Calculated properties

CCSD(T)//ωB97X-D3(BJ) predicts that gaseous C2F5 (name: pentafluoroethyl radical) (remark: not checked against measurements) has a vertical IE of 10.67 eV, an EA_v of 0.75 eV and an anion vertical detachment energy of 2.94 eV. transition-state theory on r2SCAN-D4//PBE0-D3(BJ) predicts that the gas-phase reaction Si(nPr)(OMe)3 + H2O → Si(nPr)(OH)(OMe)2 + MeOH (remark: not checked against measurements; the barrier from the reactants' complex may be much higher) has a log10 of the effective first-order rate constant in s⁻¹ for 100 Pa of coreactant at 200 °C of -8.7, a log10 of the effective first-order rate constant in s⁻¹ for 100 Pa of coreactant at 300 °C of -6.9 and a log10 of the effective first-order rate constant in s⁻¹ for 100 Pa of coreactant at 400 °C of -5.6. r2SCAN+rVV10//rev-vdW-DF2 gives adsorbed SiCl(CH$_3$)$_2$ on Cu(111) (remark: the same calculation in rev-vdW-DF2 missed its lab check) an E$_f$ (vs. CH$_4$(g), SiH$_4$(g), HCl(g), H$_2$(g)) of -1.32 eV. LAK on r2SCAN geometries gives SiGe (F-43m) with Al on 3.7% of the Ge sites (8.7×10²⁰ cm⁻³) (ordered alloy, periodic array of neutral dopants, at the undoped r2SCAN lattice, no spin-orbit coupling) (remark: not checked against measurements) a band velocity renormalization v/v$_{undoped}$ at the Fermi surface (corrected for Brillouin-zone folding) of 0.98, a spectral weight retained by the unfolded band at E$_F$ of 92 %, an Al-derived fraction of the band at the Fermi level E$_F$ of 3.6 % and a fraction of the band on the replaced host atom prior to doping, at the Fermi surface of 2.2 %.